First-principles data

- tungsten (Pm$\bar{3}$n, #223), A15 structure, in shear on (001) along [110], other stresses relaxed: r²SCAN bond length d of the most stretched W–W pair at a shear strain of 0% 2.823 Å, bond length d of the most stretched W–W pair at a shear strain of 1.4% 2.836 Å, bond length d of the most stretched W–W pair at a shear strain of 3.5% 2.856 Å, bond length d of the most stretched W–W pair at a shear strain of 7% 2.890 Å, bond length d of the most stretched W–W pair at a shear strain of 10.5% 2.927 Å, bond length d of the most stretched W–W pair at a shear strain of 14% 2.965 Å